r2SCAN gives CaO$_{6}$PbTiZr (space group P4mm) (remark: doubtful: it includes the strain energy of another functional's geometry) a formation energy from the elements of -3.07 eV/atom.
r2SCAN gives TlI-type AgCl (space group Cmcm) (remark: doubtful: it includes the strain energy of another functional's geometry) a formation energy from the elements of -0.59 eV/atom. In the lab, AgCl (cubic, Fm-3m) shows a formation enthalpy of -127 kJ/mol (298 K).